r²SCAN run on ZrRuSi in Cc, monoclinic, neutral Zr monovacancy (V_Zr) (9-fold site), 36-atom simulation cell, with respect to the elemental phases finished: defect formation energy = 4.05 eV
r²SCAN run on SnGe5 in Cm, monoclinic, neutral Sn monovacancy (V_Sn) (site 1 of 2), 36-site supercell, μ_Ge at the Ge-rich limit finished: defect formation energy = 2.65 eV
SevenNet-l3i5 (machine-learned potential) run on Hf2TiRh2NiAl3 in Amm2, orthorhombic, neutral Al monovacancy (V_Al) (4-fold site), 27-atom simulation cell, with respect to the elemental phases finished: defect formation energy = 2.09 eV
PET-OMat-S (machine-learned potential) run on Mg12InSn3 in P4/mmm, tetragonal, neutral Mg monovacancy (V_Mg) (site 5 of 5), 32-atom simulation cell, with respect to the elemental phases finished: defect formation energy = 0.58 eV
optB88-vdW run on La2PdAs2 in P63/mmc, neutral La interstitial, 30-atom cell, from the pure elements (remark: doubtful: it includes the strain energy of another functional's geometry) finished: defect formation energy = 2.44 eV
AM05 run on Zr2Cu2GeSiAs2 in P-4m2, tetragonal, neutral Zr monovacancy (V_Zr), 32-atom simulation cell, with respect to the elemental phases (remark: doubtful: it includes the strain energy of another functional's geometry) finished: defect formation energy = 4.32 eV
rev-vdW-DF2 run on Ti3C2O in C2/m, monoclinic, neutral C monovacancy (V_C) (site 3 of 3), 36-atom simulation cell, with respect to the elemental phases (remark: doubtful: it includes the strain energy of another functional's geometry) finished: defect formation energy = 1.97 eV
optB88-vdW run on RbMg4Sb3 in R-3m, rhombohedral, neutral Rb monovacancy (V_Rb), 32-atom simulation cell, with respect to the elemental phases (remark: doubtful: it includes the strain energy of another functional's geometry) finished: defect formation energy = 2.53 eV
GGA-PBEsol run on BaCaIr2N2 in P-4m2, tetragonal, neutral Ir monovacancy (V_Ir), 24-atom simulation cell, with respect to the elemental phases (remark: doubtful) finished: defect formation energy = 1.41 eV
GGA-PBEsol run on ZrTi3C2 in P-3m1, neutral Zr-on-Ti antisite, 36-atom cell, from the pure elements finished: defect formation energy = 0.21 eV
r²SCAN run on Mg4Au3Ge in P4/mmm, tetragonal, neutral Mg antisite on the Au site (Mg_Au) (next to 6 Au and 8 Mg), 32-atom simulation cell, with respect to the elemental phases finished: defect formation energy = 1.00 eV
r²SCAN+rVV10 run on ZnB2CrO6 in R-3, neutral Cr vacancy, 40-atom cell, from the pure elements (remark: doubtful: it includes the strain energy of another functional's geometry) finished: defect formation energy = 11.83 eV
r²SCAN run on Ba3Rh2BiO9 in P-3m1, trigonal, neutral Ba monovacancy (V_Ba) (site 2 of 2), 30-atom simulation cell, with respect to the elemental phases finished: defect formation energy = 8.08 eV
HSE run on MoPd4 in I4/m, tetragonal, neutral Mo monovacancy (V_Mo), 30-site supercell, μ_Mo at the Mo-rich limit (remark: doubtful: it includes the strain energy of another functional's geometry) finished: defect formation energy = 1.95 eV
PET-MAD-S 1.6 (machine-learned potential) run on Mg3Y3IrCuZn in P3, trigonal, neutral Mg antisite on the Y site (Mg_Y), 27-atom simulation cell, with respect to the elemental phases finished: defect formation energy = 0.93 eV
MACE-MPA-0 (machine-learned potential) run on Ru6CoCuAl8 in P4/mmm, tetragonal, neutral Co antisite on the Ru site (Co_Ru) (site 3 of 4), 32-atom simulation cell, with respect to the elemental phases finished: defect formation energy = 0.24 eV
r²SCAN+D3(BJ) run on Zr4CO in Pnc2, orthorhombic, neutral O monovacancy (V_O), 24-atom simulation cell, with respect to the elemental phases finished: defect formation energy = 6.26 eV
GGA-PBEsol run on CsFeMo2O8 in P-3, neutral Cs interstitial, 36-atom cell, from the pure elements (remark: not the ground state) finished: defect formation energy = -2.13 eV
BLYP run on AgCuTl2Cl6 in I4/mmm, neutral Tl-on-Cl antisite (site 2 of 2), 30-atom cell, from the pure elements (remark: doubtful: it includes the strain energy of another functional's geometry) finished: defect formation energy = 0.21 eV
PET-OMat-S (machine-learned potential) run on SnGe3Se8 in C2, monoclinic, neutral Ge monovacancy (V_Ge) (site 2 of 2), 36-atom simulation cell, with respect to the elemental phases finished: defect formation energy = 2.02 eV
HSE run on BaOsBiO6 in P312, trigonal, neutral Bi interstitial (Bi_i), 27-atom simulation cell, with respect to the elemental phases (remark: doubtful: it includes the strain energy of another functional's geometry) finished: defect formation energy = 0.25 eV
r²SCAN run on Na4TiO4 (sodium orthotitanate) in P-1, triclinic, neutral Na monovacancy (V_Na) (site 2 of 4), 36-atom simulation cell, with respect to the elemental phases finished: defect formation energy = 4.27 eV
HSE run on W3Si5C8 in Cm, monoclinic, neutral W monovacancy (V_W) (site 2 of 3), 32-atom simulation cell, with respect to the elemental phases (remark: doubtful: it includes the strain energy of another functional's geometry) finished: defect formation energy = 2.28 eV
optB88-vdW run on NbWS3Se in Pm, monoclinic, neutral Nb monovacancy (V_Nb), 36-atom simulation cell, with respect to the elemental phases (remark: doubtful: it includes the strain energy of another functional's geometry) finished: defect formation energy = 6.16 eV
r²SCAN run on Ba2OsInO6 in Fm-3m, cubic, neutral O monovacancy (V_O), 40-atom simulation cell, with respect to the elemental phases (remark: not the ground state) finished: defect formation energy = 4.61 eV
PET-MAD-S 1.6 (machine-learned potential) run on YGa6AlN8 in P-42m, tetragonal, neutral Al antisite on the Ga site (Al_Ga) (site 2 of 3), 32-atom simulation cell, with respect to the elemental phases finished: defect formation energy = -1.83 eV
MACE-MPA-0 (machine-learned potential) run on EuRhSi3 in I4mm, tetragonal, neutral Si monovacancy (V_Si) (4-fold site), 25-atom simulation cell, with respect to the elemental phases finished: defect formation energy = 1.56 eV
PET-OMat-S (machine-learned potential) run on In3Ga3Al2N8 in Pm, monoclinic, neutral In antisite on the Ga site (In_Ga) (site 3 of 3), 32-atom simulation cell, with respect to the elemental phases finished: defect formation energy = 1.15 eV
PET-MAD-S 1.6 (machine-learned potential) run on Pt2Cu5Ge in Pbam, neutral Cu-on-Pt antisite, 32-atom cell, from the pure elements finished: defect formation energy = 0.97 eV
r²SCAN run on Pb7STe6 in C2/m, monoclinic, neutral S interstitial (S_i), 42-atom simulation cell, with respect to the elemental phases finished: defect formation energy = 0.93 eV
GGA-PBEsol run on Cd4Hg2SSe5 in R3, neutral F interstitial, 24-atom cell, from the pure elements finished: defect formation energy = -1.65 eV
OFR2 run on CaPbTi2O6 in Amm2, orthorhombic, neutral Ti interstitial (Ti_i), 40-atom simulation cell, with respect to the elemental phases (remark: doubtful: it includes the strain energy of another functional's geometry) finished: defect formation energy = 2.33 eV